According to PBEsol, the (010) face of La2In (#62) (5.5 Å thick layer) has a surface energy per unit area of 0.79 J m-2.
At the LDA level, the (100) face of ScPtCu (#107) (8.4 Å thick layer) (remark: doubtful: it includes the strain energy of another functional's geometry) shows a surface energy per unit area of 1.99 J m-2.
According to N12, the (100) face of CaRuCuSi2 (#119) (11.9 Å thick layer) (remark: doubtful: it includes the strain energy of another functional's geometry) has a surface energy per unit area of 1.64 J m-2.
According to r2SCAN, the (11-20) face of SrAg2Te2 (#164) (6.9 Å thick layer) has a surface energy per unit area of 0.40 J m-2.
At the HISS level, the (10-10) face of MgPdF6 (#148) (4.3 Å thick layer) (remark: doubtful: it includes the strain energy of another functional's geometry) shows a surface energy per unit area of 0.86 J m-2.
According to r2SCAN, the (010) face of ordered BeHg0.5Zn0.5Se2 (#8) (3.9 Å thick layer) has a surface energy per unit area of 0.21 J m-2.
According to HSE06, the (110) face of MgZr2Rh (#99) (4.6 Å thick layer) (remark: doubtful: it includes the strain energy of another functional's geometry) has a surface energy per unit area of 1.52 J m-2.
At the PET-OMAD-S (machine-learned potential) level, the (110) face of V3AsN (#63) (5.9 Å thick layer) shows a surface energy per unit area of 2.00 J m-2.
At the r2SCAN level, the (110) face of ordered Mg0.5Zn0.5Zr2 (#123) (8.9 Å thick layer) shows a surface energy per unit area of 1.63 J m-2.
According to PBEsol, the (100) face of FePt (#12) (8.6 Å thick layer) has a surface energy per unit area of 2.03 J m-2.
According to r²SCAN+SOC, the (100) face of ordered TiTa0.5Nb0.5N2 (#139) (10.8 Å thick layer) has a surface energy per unit area of 1.35 J m-2.
At the OFR2 level, the (001) face of IrGaGe2 (#63) (11.7 Å thick layer) (remark: doubtful: it includes the strain energy of another functional's geometry) shows a surface energy per unit area of 0.87 J m-2.
At the r²SCAN+rVV10 level, the (100) face of Co3Ga (#139) (7.2 Å thick layer) shows a surface energy per unit area of 2.21 J m-2.
At the HSE06 level, the (10-10) face of Mg5Y (#155) (8.0 Å thick layer) (remark: doubtful: it includes the strain energy of another functional's geometry) shows a surface energy per unit area of 0.81 J m-2.
At the mBEEF level, the (010) face of Ca2LaIr (#62) (9.6 Å thick layer) (remark: doubtful: it includes the strain energy of another functional's geometry) shows a surface energy per unit area of 0.52 J m-2.
According to rVV10, the (001) face of Pt2Ni (#139) (5.5 Å thick layer) has a surface energy per unit area of 1.89 J m-2.
According to SCAN+rVV10, the (101) face of scheelite-type LiBiF4 (4.8 Å thick layer) (remark: doubtful: it includes the strain energy of another functional's geometry) has a surface energy per unit area of 0.66 J m-2.
At the PBEsol level, the (110) face of Nb5Cu (#123) (7.0 Å thick layer) shows a surface energy per unit area of 2.39 J m-2.
At the PBEsol level, the (11-20) face of Al2NP (#160) (6.9 Å thick layer) shows a surface energy per unit area of 0.58 J m-2.
According to r²SCAN+rVV10, the (001) face of PtNi3Si4 (#11) (11.3 Å thick layer) has a surface energy per unit area of 2.16 J m-2.
According to WC, the (110) face of Sr4Mg5La (#123) (11.5 Å thick layer) (remark: doubtful: it includes the strain energy of another functional's geometry) has a surface energy per unit area of 0.72 J m-2.
At the PET-OMAD-S (machine-learned potential) level, the (001) surface of Sc2InN (Cmcm) (4.5 Å film) shows a surface energy per unit area of 1.10 J m-2.
At the HSE06 level, the (101) face of Hg2SiS4 (#121) (10.1 Å thick layer) shows a surface energy per unit area of 0.12 J m-2.
At the SevenNet-l3i5 (machine-learned potential) level, the (110) face of CoPd3 (#123) (5.7 Å thick layer) shows a surface energy per unit area of 1.36 J m-2.